First-principles data

Crystal	System	Functional	Remark	Result
amorphous In-Ga-Zn oxide (In:Ga:Zn = 1:4:1)	O atom (bonded to 2 Ga and 2 Zn at 1.88 to 2.15 Å), defect-free, quenched sample 7	r2SCAN with semicore states	such values missed their lab check; a learned potential made the glass	¹⁷O quadrupolar coupling constant C_Q -1.56 MHz
a-InZnO (In:Zn = 2:1)	O atom (bonded to 3 In and 1 Zn; 2.62 Å from the defect) at interstitial H (charge -1; as a hydroxyl; nearest metals Zn at 2.3 Å, Zn at 2.4 Å, Zn at 2.7 Å, In at 2.7 Å and In at 3.0 Å)	r²SCAN	such values missed their lab check; a learned potential made the glass; it may ionize in a larger cell; metals trap two of the electrons, and in HSE06 such forms are almost never as stable as charge +1	¹⁷O quadrupolar coupling constant C_Q 2.42 MHz; EFG asymmetry parameter η 0.16
a-GaZnO (Ga:Zn = 5:1)	O atom (bonded to 2 Ga and 1 Zn at 1.82 to 2.02 Å), defect-free, quenched sample 3	LAK on r2SCAN geometries	such values missed their lab check; a learned potential made the glass	¹⁷O quadrupolar coupling constant C_Q 6.19 MHz
a-InGaO (In:Ga = 3:1)	O atom (bonded to 2 In and 1 Ga; 3.41 Å from the defect) at an O vacancy holding one H (charge -1; as H on metal; the missing O was bonded to 3 In and 1 Ga; nearest metals In at 2.1 Å, In at 2.2 Å, Ga at 2.5 Å, In at 2.7 Å and In at 3.6 Å)	HSE06 on r2SCAN geometries	such values missed their lab check; a learned potential made the glass; it may ionize in a larger cell; metals trap two of the electrons, and in HSE06 such forms are almost never as stable as charge +1	¹⁷O quadrupolar coupling constant C_Q 5.08 MHz
non-crystalline In–Ga–Zn oxide with [In]:[Ga]:[Zn] = 4:1:1	O atom (bonded to 1 In, 1 Ga and 1 Zn; to 1 In, 2 Ga and 1 Zn without the defect; 2.37 Å from the defect) at an O vacancy (charge +2; the missing O was bonded to 2 In, 1 Ga and 1 Zn; nearest metals Zn at 2.2 Å, Ga at 2.3 Å, In at 2.5 Å, In at 2.5 Å and Ga at 3.2 Å)	r²SCAN	such values missed their lab check; a learned potential made the glass; includes a lasting rearrangement of the glass	¹⁷O quadrupolar coupling constant C_Q 3.40 MHz; EFG asymmetry parameter η 0.64
non-crystalline In–Ga–Zn oxide with [In]:[Ga]:[Zn] = 10:1:1	O atom (bonded to 3 In at 2.07 to 2.14 Å), defect-free, quenched sample 7	r2SCAN with semicore states	such values missed their lab check; a learned potential made the glass	¹⁷O quadrupolar coupling constant C_Q 4.55 MHz
a-InZnO (In:Zn = 1:2)	O atom (neighbours In at 2.06 Å (which has 4 O), In at 2.15 Å (6 O), In at 2.29 Å (6 O); 2.64 Å from the defect) at interstitial H (charge -1; as H on metal; nearest metals Zn at 1.8 Å, In at 2.0 Å, In at 2.1 Å, Zn at 2.9 Å and Zn at 2.9 Å)	r²SCAN	such values missed their lab check; a learned potential made the glass; usually not the lowest form at this charge; includes a lasting rearrangement of the glass	¹⁷O quadrupolar coupling constant C_Q 4.85 MHz; EFG asymmetry parameter η 0.47
a-GaZnO (Ga:Zn = 2:1)	O atom (bonded to 3 Ga; 2.15 Å from the defect) at interstitial H (charge +1; as a hydroxyl; nearest metals Ga at 2.4 Å, Zn at 2.5 Å, Zn at 2.6 Å, Ga at 2.8 Å and Ga at 3.1 Å)	r²SCAN	such values missed their lab check; a learned potential made the glass	¹⁷O quadrupolar coupling constant C_Q 5.10 MHz; EFG asymmetry parameter η 0.33
amorphous Ga2O3	O atom (bonded to 3 Ga; 2.84 Å from the defect) at an O vacancy holding one H (charge -1; as H on metal; the missing O was bonded to 3 Ga; nearest metals Ga at 1.6 Å, Ga at 1.9 Å, Ga at 2.1 Å, Ga at 3.2 Å and Ga at 3.4 Å)	HSE06 on r2SCAN geometries	such values missed their lab check; a learned potential made the glass; metals trap two of the electrons	¹⁷O quadrupolar coupling constant C_Q 5.89 MHz
amorphous Ga-Zn oxide (Ga:Zn = 1:1)	O atom (bonded to 1 Ga and 3 Zn at 1.94 to 2.01 Å), defect-free, quenched sample 7	r2SCAN with semicore states	such values missed their lab check; a learned potential made the glass	¹⁷O quadrupolar coupling constant C_Q -2.57 MHz
non-crystalline In–Ga–Zn oxide with [In]:[Ga]:[Zn] = 3:2:1	O atom (bonded to 3 In; 3.25 Å from the defect) at interstitial H (charge +1; as a hydroxyl; nearest metals Ga at 2.5 Å, In at 2.6 Å, In at 2.8 Å, In at 3.1 Å and In at 3.3 Å)	LAK on r2SCAN geometries	such values missed their lab check; a learned potential made the glass	¹⁷O quadrupolar coupling constant C_Q 5.29 MHz
amorphous InGaZnO4 of low density (4.75 g/cm³)	O atom (bonded to 2 In and 2 Zn; 3.66 Å from the defect) at an O vacancy with one H 3.0 Å away (charge -1; as H on metal; the missing O was bonded to 2 In and 1 Zn; the metals nearest to the vacant site are In at 1.4 Å, In at 2.4 Å, Zn at 2.6 Å, Ga at 3.1 Å and In at 3.7 Å)	r²SCAN	such values missed their lab check; a learned potential made the glass; metals trap two of the electrons, and in HSE06 such forms are almost never as stable as charge +1	¹⁷O quadrupolar coupling constant C_Q 2.43 MHz; EFG asymmetry parameter η 0.41
a-GaZnO (Ga:Zn = 1:5)	O atom (bonded to 4 Zn; 2.83 Å from the defect) at an O vacancy (charge +2; the missing O was bonded to 4 Zn; nearest metals Zn at 2.1 Å, Zn at 2.4 Å, Zn at 2.5 Å, Zn at 2.5 Å and Zn at 3.0 Å)	HSE06 on r2SCAN geometries	such values missed their lab check; a learned potential made the glass	¹⁷O quadrupolar coupling constant C_Q 1.72 MHz
a-InGaO (In:Ga = 2:1)	O atom (bonded to 2 In and 1 Ga; 3.32 Å from the defect) at interstitial H (charge -1; as H on metal; nearest metals In at 1.8 Å, In at 2.3 Å, Ga at 2.5 Å, In at 3.2 Å and Ga at 3.5 Å)	LAK on r2SCAN geometries	such values missed their lab check; a learned potential made the glass; usually not the lowest form at this charge	¹⁷O quadrupolar coupling constant C_Q 5.05 MHz
non-crystalline In–Ga–Zn oxide with [In]:[Ga]:[Zn] = 3:1:1	O atom (bonded to 1 In and 2 Ga at 1.84 to 2.22 Å), defect-free, quenched sample 8	LAK on r2SCAN geometries	such values missed their lab check; a learned potential made the glass	¹⁷O quadrupolar coupling constant C_Q 4.21 MHz
a-InZnO (In:Zn = 5:1)	O atom (bonded to 3 In at 2.03 to 2.10 Å), defect-free, quenched sample 3	LAK on r2SCAN geometries	such values missed their lab check; a learned potential made the glass	¹⁷O quadrupolar coupling constant C_Q 4.14 MHz
amorphous In-Zn oxide (In:Zn = 1:5)	O atom (bonded to 1 In and 3 Zn; 3.55 Å from the defect) at interstitial H (charge -1; as H on metal; nearest metals Zn at 1.7 Å, In at 1.9 Å, In at 2.8 Å, Zn at 2.8 Å and Zn at 2.9 Å)	HSE06 on r2SCAN geometries	such values missed their lab check; a learned potential made the glass; usually not the lowest form at this charge	¹⁷O quadrupolar coupling constant C_Q 1.07 MHz
a-InGaO (In:Ga = 1:5)	O atom (bonded to 2 In and 1 Ga at 1.88 to 2.09 Å), defect-free, quenched sample 7	LAK on r2SCAN geometries	such values missed their lab check; a learned potential made the glass	¹⁷O quadrupolar coupling constant C_Q 5.43 MHz
amorphous In-Ga-Zn oxide (In:Ga:Zn = 1:3:6)	O atom (bonded to 4 Zn; 3.60 Å from the defect) at an O vacancy (charge +2; the missing O was bonded to 1 Ga and 3 Zn; nearest metals Zn at 2.0 Å, Zn at 2.1 Å, Zn at 2.1 Å, Ga at 2.5 Å and Zn at 3.2 Å)	HSE06 on r2SCAN geometries	such values missed their lab check; a learned potential made the glass; the sign means little, as η is near 1	¹⁷O quadrupolar coupling constant C_Q 1.91 MHz
non-crystalline In–Ga–Zn oxide with [In]:[Ga]:[Zn] = 2:1:3	O atom (bonded to 2 Ga and 1 Zn at 1.82 to 2.01 Å), defect-free, quenched sample 3	LAK on r2SCAN geometries	such values missed their lab check; a learned potential made the glass	¹⁷O quadrupolar coupling constant C_Q 5.26 MHz
a-InGaO (In:Ga = 1:2)	O atom (bonded to 3 Ga; 3.95 Å from the defect) at interstitial H (charge +1; as a hydroxyl; nearest metals Ga at 2.4 Å, In at 2.6 Å, In at 2.7 Å, In at 3.0 Å and Ga at 3.1 Å)	HSE06 on r2SCAN geometries	such values missed their lab check; a learned potential made the glass	¹⁷O quadrupolar coupling constant C_Q 5.24 MHz
a-InZnO (In:Zn = 1:3)	O atom (neighbours Zn at 2.01 Å (which has 4 O), Zn at 2.04 Å (3 O), Zn at 2.05 Å (4 O), Zn at 2.10 Å (4 O), Zn at 2.44 Å (5 O); 3.21 Å from the defect) at an O vacancy with one H 2.2 Å away (charge -1; as H on metal; the missing O was bonded to 1 In and 3 Zn; the metals nearest to the vacant site are Zn at 1.6 Å, In at 1.9 Å, Zn at 2.1 Å, Zn at 2.2 Å and Zn at 3.2 Å)	r²SCAN	such values missed their lab check; a learned potential made the glass; the structure isn't a minimum in HSE06; it may ionize in a larger cell; metals trap two of the electrons, and in HSE06 such forms are almost never as stable as charge +1	¹⁷O quadrupolar coupling constant C_Q -3.99 MHz; EFG asymmetry parameter η 0.77